Calculated properties

| crystal | case | theory | remark | smallest principal component of the static permittivity tensor | middle eigenvalue of the static dielectric tensor | static dielectric constant κ along the highest-permittivity principal axis |
|---|---|---|---|---|---|---|
| Ruddlesden-Popper-type Sr2TiO4 with 1 K and 1 Ta substituting for Sr and Ti, respectively, per 4 formula units | lowest arrangement found, stress-free, space group Pmm2, the ideal Ruddlesden-Popper cell's axes a ≤ b, single domain at 0 K and fixed strain | r2SCAN+rVV10 with PBEsol's Born charges and ε∞ | this method missed its lab check | 16.6 | 79.3 | 81.4 |
| perovskite SrTiO3 with 1 Sc_Ti and 1 Ta_Ti substitutions in 4 formula units | lowest-energy config. found, stress = 0, SG P1, pseudocubic a ≤ b ≤ c, single domain, 0 K, const. strain | r2SCAN+rVV10 with PBEsol's Born charges and ε∞ | this method missed its lab check; functionals disagree over twofold along one direction; functionals disagree on how polar it is; the cell is polar, so this may be a frozen ferroelectric's response; its symmetry isn't settled; omits the quantum motion that keeps real SrTiO3 non-polar | 68.2 | 77.9 | 119 |
| SrSnO3 in its perovskite form | equilibrium Pnma lattice, pseudocubic a, b, c from shortest to longest, single domain under constant strain at 0 K | r2SCAN+rVV10 with PBEsol's Born charges and ε∞ | - | 14.7 | 16.3 | 17.1 |
| Ruddlesden-Popper Sr5Ti4O13 | stress-free, space group Ccce, the ideal Ruddlesden-Popper cell's axes a ≤ b, single domain at 0 K and fixed strain | LDA | the same calculation in r2SCAN+rVV10 missed its lab check; functionals disagree over twofold along one direction; functionals disagree on whether it's polar; the soft mode is very sensitive to the pseudopotentials | 44.3 | 278 | 298 |
| rutile-based superlattice of TiO2 and GeO2 layered parallel to the (001) plane | 3 and 1 cation planes in turn, stress-free, space group Amm2, the ideal rutile cell's axes a ≤ b, single domain at 0 K and fixed strain | PBEsol | the same calculation in r2SCAN+rVV10 missed its lab check; the cell is polar, so this may be a frozen ferroelectric's response; undoped rutile TiO2 comes out much too soft | 52.6 | 55.9 | 135 |
| Ruddlesden-Popper form of Ba3Ti2O7 | single-domain I4/mmm phase at 0 K, (001) thin film with -2% in-plane biaxial strain, axes as in the undistorted RP cell, a ≤ b, strain held fixed | LDA | the same calculation in r2SCAN+rVV10 missed its lab check | 33.4 | 87.3 | 88.8 |
| rutile TiO2 with 2 Ti replaced by Al and 1 oxygen vacancy in a supercell of 16 formula units | lowest arrangement found, (101) film strained 50% of the way to the lattice of SnO2, space group P1, the ideal rutile cell's axes, single domain at 0 K and fixed strain | LDA | the same calculation in r2SCAN+rVV10 missed its lab check; the rutile cell can't hold a distortion that may lower it; for one orientation of the dopants; the cell is polar, so this may be a frozen ferroelectric's response; undoped rutile TiO2 comes out much too soft | 75.6 | 81.4 | 162 |
| rutile phase of TiO2 | (111)-oriented film with 50% of the coherent strain on RuO2, C2/m symmetry, axes of the ideal rutile cell, a ≤ b, monodomain at 0 K and fixed strain | LDA | the same calculation in r2SCAN+rVV10 missed its lab check; its symmetry isn't settled; undoped rutile TiO2 comes out much too soft | 109 | 298 | 399 |
| a (001) superlattice of anatase TiO2 and ZrO2 | 3 and 1 cation planes in turn, stress-free, space group P21, the ideal anatase cell's axes a ≤ b, single domain at 0 K and fixed strain | LDA | the same calculation in r2SCAN+rVV10 missed its lab check; the cell is polar, so this may be a frozen ferroelectric's response | 20.8 | 110 | 120 |
| Ruddlesden-Popper form of Ca2ZrO4 | (001) film at 0% biaxial strain, space group Pbca, the ideal Ruddlesden-Popper cell's axes a ≤ b, single domain at 0 K and fixed strain | LDA | not checked against measurements | 15.0 | 23.0 | 24.2 |
| TiO2 in the rutile structure with Hf occupying 3 of the Ti sites in 8 formula units | one quasi-random cell, stress-free, space group Imm2, the ideal rutile cell's axes a ≤ b, single domain at 0 K and fixed strain | PBEsol | the same calculation in r2SCAN+rVV10 missed its lab check; the cell is polar, so this may be a frozen ferroelectric's response; undoped rutile TiO2 comes out much too soft | 39.2 | 85.4 | 85.7 |
| Ca-substituted perovskite SrTiO3 (4 Ca on Sr sites per 8 formula units) | one quasi-random cell, (001) film at +2% biaxial strain, space group Pm, pseudocubic axes a ≤ b, single domain at 0 K and fixed strain | r2SCAN+rVV10 with PBEsol's Born charges and ε∞ | this method missed its lab check; the perovskite cell's tilts and polarity may come from its cation order; for one orientation of the dopants; the cell is polar, so this may be a frozen ferroelectric's response; omits the quantum motion that keeps real SrTiO3 non-polar | 29.2 | 64.4 | 93.2 |
| rutile cell of 16 TiO2 formula units with substitution of 1 Sr for Ti and 2 F for O | stress-free P1 phase, most stable arrangement tested, ideal rutile frame with a ≤ b, single-domain state at fixed strain and 0 K | r2SCAN+rVV10 with PBEsol's Born charges and ε∞ | this method missed its lab check; the rutile cell can't hold a distortion that may lower it; undoped rutile TiO2 comes out much too soft | 60.1 | 222 | 740 |
| rutile-type TiO2 with 1 substitutional Ga on the Ti sublattice and 1 interstitial Li per 8-formula-unit cell | lowest arrangement found, stress-free, space group P-1, the ideal rutile cell's axes a ≤ b, single domain at 0 K and fixed strain | r2SCAN+rVV10 with PBEsol's Born charges and ε∞ | this method missed its lab check; a very soft mode makes the permittivity uncertain along one axis; functionals disagree over twofold along one direction; undoped rutile TiO2 comes out much too soft | 107 | 143 | 235 |
| SrTiO3 in its perovskite form | (110) film clamped to the lattice of SrRuO3, space group Cc, pseudocubic axes a ≤ b, single domain at 0 K and fixed strain | LDA | the same calculation in r2SCAN+rVV10 missed its lab check; a very soft mode makes the permittivity uncertain normal to the film; functionals disagree over twofold along one direction; functionals disagree on how polar it is; the cell is polar, so this may be a frozen ferroelectric's response; omits the quantum motion that keeps real SrTiO3 non-polar | 420 | 850 | 1680 |
| TiO2 in the rutile structure with Zr occupying 1 of the Ti sites in 8 formula units | stress-free, space group C2/m, the ideal rutile cell's axes a ≤ b, single domain at 0 K and fixed strain | LDA | the same calculation in r2SCAN+rVV10 missed its lab check; undoped rutile TiO2 comes out much too soft | 134 | 152 | 243 |
| rutile TiO2 with 2 Ga for Ti and 2 Cl for O in 8 formula units | lowest arrangement found, stress-free, space group Cm, the ideal rutile cell's axes a ≤ b, single domain at 0 K and fixed strain | LDA | the same calculation in r2SCAN+rVV10 missed its lab check; the cell is polar, so this may be a frozen ferroelectric's response; undoped rutile TiO2 comes out much too soft | 19.6 | 42.9 | 43.3 |
| rutile cell of 16 TiO2 formula units with substitution of 1 Y for Ti and 1 F for O | clamped single-domain crystal at 0 K, lowest-energy atomic arrangement found, optimized at zero stress, space group Cm, referred to ideal rutile axes a ≤ b | r2SCAN+rVV10 with PBEsol's Born charges and ε∞ | this method missed its lab check; the rutile cell can't hold a distortion that may lower it; a very soft mode makes the permittivity uncertain along one axis; functionals disagree on how polar it is; the cell is polar, so this may be a frozen ferroelectric's response; undoped rutile TiO2 comes out much too soft | 165 | 510 | 1010 |
| TiO2 in the rutile structure with Hf occupying 1 of the Ti sites in 8 formula units | monodomain P1 film, (101) orientation, epitaxially clamped to MoO2, axes of the rutile aristotype, constant-strain response at 0 K | r2SCAN+rVV10 with PBEsol's Born charges and ε∞ | this method missed its lab check; for one orientation of the dopants; the cell is polar, so this may be a frozen ferroelectric's response; undoped rutile TiO2 comes out much too soft | 73.7 | 154 | 171 |
| anatase polymorph of TiO2 with 1 Sr and 2 Ta incorporated substitutionally at Ti sites for every 8 formula units | space group P1, lowest-energy configuration sampled, fully relaxed at zero pressure, a ≤ b in the parent anatase frame, single domain, strain held fixed, 0 K | LDA | the same calculation in r2SCAN+rVV10 missed its lab check; the cell is polar, so this may be a frozen ferroelectric's response | 22.3 | 34.1 | 48.8 |
| anatase TiO2:Al,F (2 Al replacing Ti, 2 F replacing O, 8-formula-unit cell) | space group P2221, lowest-energy configuration sampled, fully relaxed at zero pressure, a ≤ b in the parent anatase frame, single domain, strain held fixed, 0 K | LDA | the same calculation in r2SCAN+rVV10 missed its lab check | 14.3 | 34.2 | 35.7 |
| SmAlO3 in its perovskite form | equilibrium Pnma lattice, pseudocubic a, b, c from shortest to longest, single domain under constant strain at 0 K | PBEsol | - | 18.1 | 18.8 | 20.5 |
| TiO2 in the rutile structure with Si occupying 3 of the Ti sites in 8 formula units | one quasi-random cell, stress-free, space group P-1, the ideal rutile cell's axes a ≤ b, single domain at 0 K and fixed strain | r2SCAN+rVV10 with PBEsol's Born charges and ε∞ | this method missed its lab check; functionals give different space groups; undoped rutile TiO2 comes out much too soft | 33.0 | 37.7 | 63.8 |
| rutile-type TiO2 with 1 substitutional Al on the Ti sublattice and 1 interstitial H per 8-formula-unit cell | minimum-energy arrangement among those tried, (001) film, biaxial in-plane strain = 0%, P1, ideal rutile coordinate system with a ≤ b, monodomain, strain clamped, T = 0 K | PBEsol | the same calculation in r2SCAN+rVV10 missed its lab check; undoped rutile TiO2 comes out much too soft | 79.9 | 94.9 | 185 |